Simulation summary

non-crystalline In-Ga oxide of metal composition In:Ga = 1:5, O atom (bonded to 2 In and 2 Ga; 4.00 Å from the defect) at an O vacancy with two H 4.2 and 7.2 Å away (charge +2; as one H on metal and a hydroxyl; the missing O was bonded to 3 Ga; the metals nearest to the vacant site are Ga at 1.9 Å, Ga at 2.2 Å, Ga at 2.3 Å, Ga at 3.0 Å and Ga at 3.0 Å) by DFT-r2SCAN (remark: such values missed their lab check; a learned potential made the glass) → quadrupole coupling C_Q of ¹⁷O -2.22 MHz, field-gradient asymmetry η 0.67